Simulation summary

PBEsol (partly with r2SCAN force constants) + T-matrix and Boltzmann transport run on 3C-SiC [F-43m], Te on C's site, charge +1, 1 unpaired electron, no free-carrier scattering (remark: the same calculation in r2SCAN missed its lab check on dopants that give free carriers; the defect's scattering is probably a little low; leaves out scattering by the defect's spin or reorientation; may not be converged in the phonon mesh; rough, as it's largely extrapolated to long waves) finished: lattice part of the thermal conductivity at 300 K with 1 × 10²¹ defects per cm³ = 50.1 W/(m·K)